First-principles data

crystal & space group & case & method & E_vac − EF [eV] \\
\hline
PtNi₂Ga & I4̄m2 & (100) slab, film thickness 7.5 Å & optB88-vdW & 4.81 \\
Hf₄C₃N & P4/mmm & (110) slab, film thickness 11.4 Å & r2SCAN+SOC & 3.36 \\
YRe₄Si₂ & P4₂/mnm & (001) slab, film thickness 8.2 Å & SG4 & 4.51 \\
V₂Mo & I4/mmm & (110) slab, film thickness 12.8 Å & DFT (PBEsol) & 4.81 \\